Computed values

Calculations on an O atom (bonded to C, and to Zr of the surface) of intact adsorbed acetone on ZrO₂(-111) (monoclinic, hydroxylated, bridging OH at 4.5 nm⁻²) (coverage 0.75 per nm²) with r2SCAN ΔSCF on r2SCAN+rVV10 geometries (remark: its lab check passed, but had no case like this; a bond of the surface opens) yield an O 1s binding energy (referenced to the vacuum level of the adsorbate-free surface, calibrated to one measured line) of 535.27 eV, an O 1s core-level shift with respect to the substrate line of 0.61 eV, an O 1s XPS shift due to initial-state effects, measured from the substrate's own peak of -0.10 eV and a final-state contribution to the O 1s core-level shift relative to the substrate peak of 0.71 eV.